First-principles data

| formula | case | method | remark | total spin magnetization in charge state +3 [μ_B] | shortest bond length of the H atom, to Si, charge state +3 [angstrom] | q$_{IAO}$(H), charge state +3 [e] |
|---|---|---|---|---|---|---|
| O vacancy with added H near the interface of nitrided SiO2 on the polar faces of 4H-SiC | 0.9 Å into the amorphous SiO2 from interface 1, the Si face, (0001), of 4H-SiC against nitrided SiO2 | HSE06 | one site in one model | 0.00 | 1.64 | -0.17 |